DFT results

| Formula | Space group | System | Functional | a [Å] | c lattice constant [Å] | Mass density [g/cm³] | Average nearest-neighbor distance [Å] | Minimum first-shell coordination distance d_min of Se [Å] | Maximum distance from Se to its first-shell neighbors [Å] |
|---|---|---|---|---|---|---|---|---|---|
| ordered Mg₀.₅Zn₀.₅Se | R3m | +0.5% uniaxial strain along [11-20] | DFT (PBEsol) | 4.080 | 20.11 | 4.240 | 2.472 | 2.438 | 2.578 |